Calculated properties

Crystal, Symmetry, Method, Plasma frequency ωp [eV], rms band velocity at the Fermi level [×10⁵ m/s], Interconnect figure of merit ρλ [×10⁻¹⁶ Ω m²], Smallest principal plasma frequency [eV], Largest principal value of ωp [eV], ρ0λ along the best axis [×10⁻¹⁶ Ω m²]
Sc-Cu-Ga compound ScCu2Ga, #194, r2SCAN, 4.60, 4.71, 12.2, 3.56, 5.04, 10.8
YSiB, #187, r2SCAN, 3.66, 7.08, 27.7, 3.59, 3.70, 26.8